Rb2BaSn2Se4(100) surface [C2/m], 8.1 Å thick film by HSE -> electron affinity χ 3.04 eV
HgIn2PbCl4 [C2/m], (010) surface, 8.7 Å film by r²SCAN -> electron affinity χ 3.09 eV
CuTa2O6(001) surface [P-1], 5.9 Å thick film by r2SCAN+SOC (remark: not the ground state) -> electron affinity χ 3.75 eV
CmCl3(10-10) surface [P63/m], 6.4 Å thick film by HSE -> electron affinity χ 3.04 eV
Ag2AuVS4(100) surface [I-42m], 5.5 Å thick film by HSEsol+SOC (remark: doubtful: this k-mesh is coarse for a metal) -> electron affinity χ 4.60 eV
MgCd2Zn2Se5 [R3m], (11-20) surface, 8.3 Å film by BLYP -> electron affinity χ 3.71 eV
SrNi2F6(11-20) surface [P-31m], 7.8 Å thick film by r²SCAN -> electron affinity χ 3.93 eV
InTaO4(001) surface [C2/m], 13.2 Å thick film by r2SCAN+D3(BJ) -> electron affinity χ 5.67 eV
RhAlCl6, Co substituting for Rh in a sheet, 1 in 4 by r2SCAN+rVV10 -> electron affinity χ 5.48 eV
Y2PtSi [Amm2], (010) surface, 4.0 Å film by HSE12+SOC (remark: doubtful: this k-mesh is coarse for a metal) -> electron affinity χ 1.76 eV
BeCN2, (100) thin film, slab thickness of about 9 Å, indexed in the ordered cell, C atoms nearest the surface replaced with Ge by LDA -> electron affinity χ 4.57 eV
ZnO [I4cm], (110) surface, 4.5 Å film by LDA -> electron affinity χ 4.82 eV; vs measured: ZnO (wurtzite, P63mc): electron affinity = 4.35 eV
AsP, isolated sheet by vdW-DF3-opt2 (remark: doubtful) -> electron affinity χ 4.44 eV
Cd6Se5Te(10-10) surface [P31m], 19.6 Å thick film by HSE -> electron affinity χ 4.25 eV
HgPb2Br4(110) surface [C2/m], 8.4 Å thick film by GGA-PBEsol -> electron affinity χ 3.45 eV
Ag2HgGeSe4(100) surface [I-42m], 8.8 Å thick film by r²SCAN -> electron affinity χ 5.17 eV
double perovskite Ca2AlTaO6(010) surface, 8.1 Å thick film by mTASK -> electron affinity χ 1.09 eV
GaSF [P3m1], isolated sheet, 2L by rVV10 (remark: doubtful) -> electron affinity χ 4.03 eV
wurtzite CdO [P63mc], (11-20) surface, 9.1 Å film by GGA-PBEsol -> electron affinity χ 5.35 eV
BaAgInP2 [C2/m], (110) surface, 8.1 Å film by HSE12 -> electron affinity χ 2.18 eV
ZrPtSe4 [C2/m], isolated sheet, 1-layer by EV93 -> electron affinity χ 4.17 eV
KNa2P(010) surface [Pmmn], 6.4 Å thick film by PBEsol+D3(BJ)-ATM -> electron affinity χ 2.17 eV
SnHgS2(001) surface [P-1], 9.2 Å thick film by r2SCAN+SOC -> electron affinity χ 5.88 eV
ordered Mg0.25Zn0.75O(100) surface [C2/m], 11.0 Å thick film by GGA-PBEsol -> electron affinity χ 4.38 eV
LuO2 [C2/m], (010) surface, 3.6 Å film by TASK -> electron affinity χ 0.30 eV
K2PbSnAs2(11-20) surface [P3m1], 8.4 Å thick film by TM -> electron affinity χ 2.62 eV
SrZnO2(010) surface [Pnma], 6.6 Å thick film by GGA-PBEsol -> electron affinity χ 3.24 eV
AuGaS2 [Cc], (010) surface, 12.6 Å film by r²SCAN -> electron affinity χ 3.90 eV
SnO2 [Pnma], (100) surface, 9.2 Å film by GGA-PBEsol -> electron affinity χ 6.55 eV; vs measured: SnO2 (P42/mnm): electron affinity = 4.8 eV
SiS2, (010) thin film, about 12 Å thick, with selenium in place of the outermost sulfur by HISS -> electron affinity χ 3.69 eV
ordered BiSbS0.5Te2.5, neutral Te monovacancy (V_Te) (site 3 of 5) in a sheet, 20-atom host supercell by r2SCAN+D3(BJ) (remark: doubtful) -> electron affinity χ 4.44 eV
InSbSTe2 [Pm], sheet, 2 layers by LDA (remark: doubtful) -> electron affinity χ 5.45 eV